Calculated properties

Within DFT (PBEsol), Ag3PS4 (silver orthothiophosphate) [Pmn21, no. 31] (+3.6% (001) biaxial strain) is found to have an electron band mass of 0.22 mₑ. ScTaO4 (scandium orthotantalate) [I-4m2, no. 119] ([100] axis strained by +3%, remaining dimensions unchanged) was studied in GLLB-SC, where its electron band mass equals 0.67 mₑ.